Computed values

Compound & System & Theory & Remark & Reaction energy at infinite separation of the adsorbed species [eV] \\
\hline
the reaction Ru(chd)(CO)3* → Ru(CO)3* + chd* on Ru(10-15) & chd: 1,3-cyclohexadiene & r²SCAN+rVV10//rev-vdW-DF2 & this method puts whole depositions too far uphill & -1.75 \\
dissociation of adsorbed MoOBr into adsorbed MoO and Br on Mo(110) & - & optB88-vdW//rev-vdW-DF2 & this method puts whole depositions too far uphill & 0.14 \\